First-principles data

## NaAsP2O8 in C2/m, no. 12
DFT (r2SCAN) results
⟨V_Bader⟩(Na): 9.3 Å3
⟨V_Bader⟩(As): 5.5 Å3
⟨V_Bader⟩(P): 2.9 Å3
⟨V_Bader⟩(O): 14.8 Å3

## BaAg3 in Pmmn, no. 59
DFT (r2SCAN) results
CIELAB lightness L*: 84
a* (CIELAB colour): 2
CIE b*: 3
CIELAB chroma C*: 4

## Li3LaY2Se6 in C2/m, no. 12
DFT (r2SCAN) results
Vzz(La): 3.09 ×10²¹ V/m²
lanthanum electric field gradient (EFG) asymmetry parameter: 0.13
magnitude of CQ(La): 15.4 MHz
highest pure quadrupole resonance frequency of lanthanum: 3.30 MHz
Vzz(Y): 0.46 ×10²¹ V/m²
yttrium electric field gradient (EFG) asymmetry parameter: 0.27

## Cs2LiMoBr6 in Fm-3m
r2SCAN+U+rVV10 results
density of states effective mass for electrons: 0.99 mₑ
effective density of states at the conduction band edge at 300 K: 2.5e+19 cm⁻³
energy offset of the next same-spin conduction band: 0.31 eV
effective mass of a hole (m*h): 2.3 mₑ
hole DOS mass mdh: 3.2 mₑ
effective density of states at the valence band edge at 300 K: 1.4e+20 cm⁻³

## Ag2BiF6 in C2/m
DFT (r2SCAN) results
Ag–F nearest-neighbor distance: 2.21 Å
Bi–F nearest-neighbor distance: 2.32 Å

## Ca3Au4Zn2 in C2/m
DFT (r2SCAN) results
average volume per atom: 21.9 A^3/atom

## Ca2Ni4SnSi in P-3m1, no. 164
DFT (r2SCAN) results
density of states at the Fermi energy including spin-orbit interaction: 0.53 per eV per atom

## FeIr3Al4 in P4/mmm, no. 123
DFT (r2SCAN) results
CIELAB lightness L*: 73
a* (CIELAB colour): -1
CIE b*: 5
CIELAB chroma C*: 5